At the rev-vdW-DF2 level, Mo3SnS8 [P-6m2] shows an electronic DOS in a window of about ±0.4 eV centered on the Fermi energy of 0.090 states/eV per atom. At the GGA-PBE level, NbWV₂O₈ [Cmm2, No. 35] shows an electronic DOS in a window of about ±0.4 eV centered on the Fermi energy of 0.400 states/eV per atom, a spin polarisation near the Fermi level of 14.49 % and a maximum spin magnetic moment on a single atom of 1.487 μB. According to GGA-PBE, CdFeO₂ [R-3m, No. 166] (remark: doubtful) has an electronic DOS in a window of about ±0.4 eV centered on the Fermi energy of 0.612 states/eV per atom. At the GGA-PBE level, an Al-for-Pt substitution (Al(Pt)) (site 2 of 3) in PdPtTe₂ [Pm, No. 6] (Al doping level: 12.5%) shows an electronic DOS in a window of about ±0.4 eV centered on the Fermi energy of 0.245 states/eV per atom. At the GFN1-xTB (tight binding) level, Si₈Ge₃C [Pm, No. 6] shows an electronic DOS in a window of about ±0.4 eV centered on the Fermi energy of 0.394 states/eV per atom. At the GGA-PBE level, a Ta-for-Nb substitution (Ta(Nb)) in TiNbC [P3m1, No. 156] (site fraction 1/9) (remark: doubtful) shows an electronic DOS in a window of about ±0.4 eV centered on the Fermi energy of 0.795 states/eV per atom. According to GGA-PBE, Li₂F [P-3m1, No. 164] has an electronic DOS in a window of about ±0.4 eV centered on the Fermi energy of 0.133 states/eV per atom. At the optB86b-vdW level, TaWS₄ [P-6m2, No. 187] (remark: doubtful) shows an electronic DOS in a window of about ±0.4 eV centered on the Fermi energy of 0.334 states/eV per atom. According to LDA, a Mo-for-Nb substitution (Mo(Nb)) (next to 6 N) in TaNb₂CN₂ [P3m1, No. 156] (site fraction 1/8) has an electronic DOS in a window of about ±0.4 eV centered on the Fermi energy of 0.310 states/eV per atom. According to GGA-PBEsol, La₂AgCuSi₂ [P-6m2, No. 187] has an electronic DOS in a window of about ±0.4 eV centered on the Fermi energy of 0.716 states/eV per atom. At the GGA-PBEsol level, a Bi-for-Re substitution (Bi(Re)) in a sheet of MoReS₄ (doped with 16.7% bismuth, biaxially strained in-plane by +1.6%) shows an electronic DOS in a window of about ±0.4 eV centered on the Fermi energy of 0.265 states/eV per atom. According to revPBE, Se substituting for N (next to 5 Hf and 1 Zr) in Hf5ZrN6 [C2/m] (8.33% Se) has an electronic DOS in a window of about ±0.4 eV centered on the Fermi energy of 0.296 states/eV per atom. According to GGA-PBEsol, the neutral C interstitial (Cᵢ) in CoNi₂Si₆ [Immm, No. 71] (36-atom host supercell) has an electronic DOS in a window of about ±0.4 eV centered on the Fermi energy of 0.207 states/eV per atom. According to GGA-PBEsol, a neutral Co vacancy in CoNiSi4 [P4/mmm] (under -2% of biaxial strain in the (001) plane, 24-atom cell) has an electronic DOS in a window of about ±0.4 eV centered on the Fermi energy of 0.229 states/eV per atom. According to GGA-PBE, a Zn-for-Co substitution (Zn(Co)) in Fe₅Co₂ [Fmmm, No. 69] (Zn doping level: 12.5%) has an electronic DOS in a window of about ±0.4 eV centered on the Fermi energy of 0.923 states/eV per atom, a spin polarisation near the Fermi level of -18.25 %, a net μ_spin per cell of 60.39 μB and a maximum spin magnetic moment on a single atom of 2.612 μB. According to BLYP, Mn3Ti2NbP6 [P-31m] has an electronic DOS in a window of about ±0.4 eV centered on the Fermi energy of 0.734 states/eV per atom, a spin polarisation near the Fermi level of -19.27 % and a maximum spin magnetic moment on a single atom of 2.366 μB. According to GGA-PBEsol, a Nb-for-Ta substitution (Nb(Ta)) in lacunar spinel GaTa₄Se₈ (Nb doping level: 25%) (remark: doubtful) has an electronic DOS in a window of about ±0.4 eV centered on the Fermi energy of 0.402 states/eV per atom. According to r²SCAN, a Si-for-Sb substitution (Si(Sb)) (site 4 of 4) in In₅PSb₄ [R3m, No. 160] (site fraction 1/12) (remark: doubtful) has an electronic DOS in a window of about ±0.4 eV centered on the Fermi energy of 0.131 states/eV per atom. According to GGA-PBE, W substituting for V in Be2TaVB2 [P-6m2] (1 in 4) has an electronic DOS in a window of about ±0.4 eV centered on the Fermi energy of 0.178 states/eV per atom. At the LDA level, a Bi-for-Zr substitution (Bi(Zr)) in HfZrN₂ [P-3m1, No. 164] (site fraction 1/8) shows an electronic DOS in a window of about ±0.4 eV centered on the Fermi energy of 0.255 states/eV per atom. According to LDA, NbWMo2O8 [P1] has an electronic DOS in a window of about ±0.4 eV centered on the Fermi energy of 0.120 states/eV per atom and an excess enthalpy over a mechanical mixture of Cm WMoO₄ and Cm NbMoO₄ of -17.52 meV atom⁻¹. According to GGA-PBE, neutral antisite Si on the C sublattice (Si(C)) in Si₂CGe [Cm, No. 8] (+2% biaxial epitaxial strain on (10-10) (ordered-phase indexing), 32-atom simulation cell) has an electronic DOS in a window of about ±0.4 eV centered on the Fermi energy of 0.191 states/eV per atom. At the revTPSS level, a Ga-for-Al substitution (Ga(Al)) (next to 6 Al, 2 Cu, 2 Mo and 2 Ta) in TaMoCuAl₅ [P4/mmm, No. 123] (site fraction 1/20) shows an electronic DOS in a window of about ±0.4 eV centered on the Fermi energy of 0.356 states/eV per atom. At the optB88-vdW level, C14 Mg₂Y [P6₃/mmc, No. 194] shows an electronic DOS in a window of about ±0.4 eV centered on the Fermi energy of 1.119 states/eV per atom. At the GGA-PBE level, a Ge-for-In substitution (Ge(In)) in LiRuIn₂ [Fm-3m, No. 225] (site fraction 1/16) shows an electronic DOS in a window of about ±0.4 eV centered on the Fermi energy of 0.492 states/eV per atom. According to LDA, TiNbAlC [P-3m1, No. 164] has an electronic DOS in a window of about ±0.4 eV centered on the Fermi energy of 0.341 states/eV per atom. According to GGA-PBE, neutral antisite Al on the Ru sublattice (Al(Ru)) (8-fold site) in Ru₃Rh₂NiAl₆ [C2/m, No. 12] (24-atom host supercell) has an electronic DOS in a window of about ±0.4 eV centered on the Fermi energy of 0.293 states/eV per atom. According to r2SCAN+D3(BJ)-ATM, a Ta-for-Ti substitution (Ta(Ti)) (site 3 of 3) in HfTi₃Si₃Ge [Pm, No. 6] (site fraction 1/12) has an electronic DOS in a window of about ±0.4 eV centered on the Fermi energy of 0.353 states/eV per atom. According to GGA-PBE, Ba₂TiMnO₆ [P4/mmm, No. 123] (remark: not the ground state; doubtful) has an electronic DOS in a window of about ±0.4 eV centered on the Fermi energy of 0.090 states/eV per atom and a spin polarisation near the Fermi level of 72.64 %. According to GGA-PBE, a neutral Rh vacancy defect (Vac(Rh)) (next to 4 Hf, 1 In, 3 Li and 6 Rh) in LiHf₂Rh₄In [R-3m, No. 166] (32-atom host supercell) has an electronic DOS in a window of about ±0.4 eV centered on the Fermi energy of 0.391 states/eV per atom. At the r²SCAN level, CsCl-type RuSi [Pm-3m, No. 221] (remark: doubtful) shows an electronic DOS in a window of about ±0.4 eV centered on the Fermi energy of 0.127 states/eV per atom. According to r2SCAN+rVV10, Pb substituting for Zr (site 2 of 2) in HfZr2TiN4 [P2/m] (1 in 8) has an electronic DOS in a window of about ±0.4 eV centered on the Fermi energy of 0.338 states/eV per atom.